First-principles data

According to r2SCAN+rVV10, Au2Ti in I4/mmm has an electronic DOS in a window of about ±0.4 eV centered on the Fermi energy of 0.508 states/eV per atom, a spin polarization near the Fermi level of 42.56 % and a maximum spin magnetic moment on a single atom of 0.480 μ_B. At the BEEF-vdW level, BiSnCuTe3 in P21/m shows an electronic DOS in a window of about ±0.4 eV centered on the Fermi energy of 0.246 states/eV per atom. According to r2SCAN, a neutral Fe-on-Mo antisite in MoFe4 in I4/m (25-atom cell) (remark: doubtful) has an electronic DOS in a window of about ±0.4 eV centered on the Fermi energy of 0.583 states/eV per atom, a spin polarization near the Fermi level of -6.69 %, a total magnetization of the cell of 47.01 μ_B and a maximum spin magnetic moment on a single atom of 2.559 μ_B. At the LDA level, S_P in Ag2PO4 in Fddd (sublattice concentration 1/6) shows an electronic DOS in a window of about ±0.4 eV centered on the Fermi energy of 0.333 states/eV per atom. According to PBEsol, a neutral C interstitial in ScZr4In5 in P4/mmm (40-atom cell) has an electronic DOS in a window of about ±0.4 eV centered on the Fermi energy of 0.690 states/eV per atom. According to HSE06, Pd_Pt in AgPt4La in F-43m (sublattice concentration 1/16) has an electronic DOS in a window of about ±0.4 eV centered on the Fermi energy of 0.486 states/eV per atom. At the HISS level, Ga6Sr in P4/nbm shows an electronic DOS in a window of about ±0.4 eV centered on the Fermi energy of 0.186 states/eV per atom. According to BEEF-vdW, neutral V_Zn in ZnMg4Sr in Pmma (48-atom simulation cell) has an electronic DOS in a window of about ±0.4 eV centered on the Fermi energy of 0.500 states/eV per atom. According to r2SCAN, CdAl5Co6Si3 in P31m (dopants far apart) has an electronic DOS in a window of about ±0.4 eV centered on the Fermi energy of 0.596 states/eV per atom. According to r2SCAN+SOC, Pb_Ga in GaRhMg2 in P63/mmc (sublattice concentration 1/8) has an electronic DOS in a window of about ±0.4 eV centered on the Fermi energy of 0.501 states/eV per atom. According to PBEsol, Mg_Zn (site 2 of 2) in Zn3Cu13 in P-6m2 (sublattice concentration 1/9) has an electronic DOS in a window of about ±0.4 eV centered on the Fermi energy of 0.287 states/eV per atom. At the MVS level, Y_U in ULiN2 in I41/amd (25% Y-doped) shows an electronic DOS in a window of about ±0.4 eV centered on the Fermi energy of 0.168 states/eV per atom, a spin polarization near the Fermi level of 95.70 %, a total magnetization of the cell of 0.999 μ_B and a maximum spin magnetic moment on a single atom of 0.639 μ_B. At the HISS level, Ru_Al in B20 AlPt (sublattice concentration 1/16) shows an electronic DOS in a window of about ±0.4 eV centered on the Fermi energy of 0.238 states/eV per atom. At the rev-vdW-DF2 level, Zr3O2Se3Te in Cm shows an electronic DOS in a window of about ±0.4 eV centered on the Fermi energy of 0.190 states/eV per atom. According to HSE06, neutral V_Sc in Zr5Sc3N8 in R-3m (32-atom simulation cell) has an electronic DOS in a window of about ±0.4 eV centered on the Fermi energy of 0.180 states/eV per atom. At the PBEsol+D3(BJ) level, AlInBAs3 in Pm shows an electronic DOS in a window of about ±0.4 eV centered on the Fermi energy of 0.056 states/eV per atom. At the LDA level, neutral V_Sr in PdSrGe3 in I4mm (25-atom simulation cell) shows an electronic DOS in a window of about ±0.4 eV centered on the Fermi energy of 0.383 states/eV per atom. At the PBEsol level, neutral V_Au (site 4 of 4) in Al3Au8La3 in P-1 (28-atom simulation cell) shows an electronic DOS in a window of about ±0.4 eV centered on the Fermi energy of 0.545 states/eV per atom. According to HSE06, O_P (3-fold site) in NiVP in P-62m (sublattice concentration 1/9) has an electronic DOS in a window of about ±0.4 eV centered on the Fermi energy of 0.496 states/eV per atom. According to HSE06, a neutral In-on-Pt antisite in Y2Pt2In3 in C2/m (28-atom cell) has an electronic DOS in a window of about ±0.4 eV centered on the Fermi energy of 0.460 states/eV per atom. According to HSE06, In_Al (next to 3 Ga, 2 Ge and 5 W) in Al3GaW3Ge2 in C2 (sublattice concentration 1/9) has an electronic DOS in a window of about ±0.4 eV centered on the Fermi energy of 0.238 states/eV per atom. According to r2SCAN+rVV10, Ag7Pd2 in P-62m has an electronic DOS in a window of about ±0.4 eV centered on the Fermi energy of 0.280 states/eV per atom. According to PBEsol, LaY4GaSe4 in Cm has an electronic DOS in a window of about ±0.4 eV centered on the Fermi energy of 0.381 states/eV per atom and a mixing enthalpy with respect to I4/m La5GaSe4 and I4/m Y5GaSe4 of 13.66 meV atom⁻¹. According to MGGAC, La_Nb in A15 AuNb3 (4.17% La-doped) has an electronic DOS in a window of about ±0.4 eV centered on the Fermi energy of 1.030 states/eV per atom. According to HSE06, In8RhSc2 in P4/mmm has an electronic DOS in a window of about ±0.4 eV centered on the Fermi energy of 0.321 states/eV per atom. According to r2SCAN, a neutral C vacancy (site 2 of 3) in TaNb4C5 in R-3m (40-atom cell) has an electronic DOS in a window of about ±0.4 eV centered on the Fermi energy of 0.358 states/eV per atom. At the MS0 level, a neutral Mg-on-Sn antisite in Mg7InSn2 in I4/mmm (30-atom cell) shows an electronic DOS in a window of about ±0.4 eV centered on the Fermi energy of 0.308 states/eV per atom. At the r2SCAN level, neutral V_Ta in Nb5TaAs3P3 in Imm2 (48-atom simulation cell) shows an electronic DOS in a window of about ±0.4 eV centered on the Fermi energy of 0.362 states/eV per atom. At the HSE06 level, neutral V_Sc in AgPd2Sc2 in P4/mbm (30-atom simulation cell) shows an electronic DOS in a window of about ±0.4 eV centered on the Fermi energy of 0.447 states/eV per atom. According to vdW-DF-cx, MoTa3Si2C6 in P3m1 has an electronic DOS in a window of about ±0.4 eV centered on the Fermi energy of 0.390 states/eV per atom. According to vdW-DF2, neutral Nb_i in Ti2NbSi2C5 in P3m1 (30-atom simulation cell) (remark: doubtful: the cells may differ in a second way, such as a distortion that only some of them made, so their differences needn't come from the stated change) has an electronic DOS in a window of about ±0.4 eV centered on the Fermi energy of 0.193 states/eV per atom. According to PBEsol, neutral V_Ti in Ti2WHfO8 in Cmmm (24-atom simulation cell) has an electronic DOS in a window of about ±0.4 eV centered on the Fermi energy of 0.000 states/eV per atom.